Compound	Symmetry	System	Functional	Result	measured
C2 O2 Tl1	C2/m	-	HSE06, on the structure from r2SCAN, of the electrons alone, at long wavelengths	HSE06 birefringence 0.481; HSE06 refractive index 1.926	-
P2 S1 Se2	C2	-	r2SCAN+rVV10	heat of formation -0.10 eV atom⁻¹	-
Na3 Ra1	P6_3/mmc	-	r²SCAN	ρ_calc 2.49 g/cc; formation energy with respect to competing phases 55 meV atom⁻¹; cohesive energy 1.13 eV atom⁻¹; density of states at the Fermi energy 0.64 per eV per atom	-
F2 O1 W1	C2/m	-	r2SCAN+rVV10, for the best-conducting or the mean polarisation	interband onset energy (interband ε₂ = 1, best-conducting or average polarisation) 4.46 eV; lowest plasmon energy (best-conducting or mean polarization) 3.46 eV	-
ordered ZrNI0.5Br0.5	Ama2	-	r2SCAN+rVV10	heat of formation -1.77 eV atom⁻¹	-
Li6 S11 Zr4	C2/m	-	r²SCAN	cell volume per atom 19.1 Å^3/atom	-
Ga2 Mg1 Te4	I-4	temperature: 300, carriers: electrons, doping: 19	r²SCAN	AMSET electron mobility along the second-best axis at 300 K 89 cm2/V·s; polar optical phonon (POP) fraction of intrinsic electron scattering at 300 K 98 %; μ_e (n = 10¹⁹ cm⁻³, 300 K, AMSET) 105 cm2/V·s; electrical conductivity at an electron concentration of 10¹⁹ cm⁻³ and 300 K (AMSET) 169 S/cm; electron deformation potential 1.1 eV; electronic contribution to the dielectric constant as entered in AMSET 7.7	-
beta-K2SO4-type cesium selenate	Pnma	-	r2SCAN+rVV10	heat of formation -1.62 eV atom⁻¹	formation enthalpy = -272.34 kcal/mol (298 K)
Br17 Li10 Sc3 Te1	I4/mcm	-	r²SCAN	magnetic moment per atom 0.00 Bohr magnetons per atom	-
C1 Hf3 Sn1	Pm-3m	wavelength: 633, thickness: 10	GGA-PBEsol	smallest principal plasma frequency ħω_p 3.54 eV; quasi-static Q_LSPR (−ε_1/ε_2) at 633 nm 0.00; spectral bandwidth of optical hyperbolicity 0.00 eV	-
BaTl2Se	P4/mmm	no spin	r2SCAN+rVV10	heat of formation -1.09 eV atom⁻¹	-
thortveitite-type cadmium pyroarsenate	-	-	r2SCAN, averaged at 300 K	average effective mass of holes 1.67 m_e	-
Br1 H4 I3	R3	-	r2SCAN+rVV10	heat of formation -0.04 eV atom⁻¹	-
CoBe2	I4/mmm	-	r²SCAN	ρ_calc 5.13 g/cc; formation energy with respect to competing phases 26 meV atom⁻¹; cohesive energy 4.30 eV atom⁻¹; density of states at the Fermi energy 0.28 per eV per atom	-
C11b tungsten disilicide	-	-	r²SCAN	ρ_calc 9.90 g/cc; formation energy with respect to competing phases -101 meV atom⁻¹; cohesive energy 6.08 eV atom⁻¹; density of states at the Fermi energy 0.06 per eV per atom	density = 9.75 g/cm³ (MoSi2 type (C11b), X-ray density)
Ca2 Ge3 Y3	P6_3/mcm	-	r2SCAN, from the Fermi surface	average plasma frequency 1.00 eV	-
B1 Cu1 Li2	P-3m1	-	r2SCAN+rVV10	magnetic moment per atom 0.00 Bohr magnetons per atom	-
Al2 Si1 Tc2	P-3m1	-	r²SCAN	magnetic moment per atom 0.24 Bohr magnetons per atom	-
La4 P1 Se3	Pm-3m	-	r2SCAN+rVV10	heat of formation -2.20 eV atom⁻¹	-
TlBO3	R-3c	-	G0W0@r2SCAN (with r2SCAN's spin-orbit coupling added)	calculated minimum direct band gap (G0W0+SOC) 3.08 eV; calculated E_g,dir − E_g (G0W0+SOC) 0.57 eV	-
KBH4	R3m	-	HSE	calculated lowest direct bandgap 7.39 eV	-
TlI3 (thallium triiodide)	C2/m	-	r2SCAN+rVV10	cell volume per atom 41.8 Å^3/atom	-
SmBi(AsO4)2	I-4	-	r2SCAN, of the electrons alone, at long wavelengths	refr. index 2.081; n_max − n_min 0.034	-
Cs1 F3 O2 W1	Ima2	-	r²SCAN	cell volume per atom 18.2 Å^3/atom	-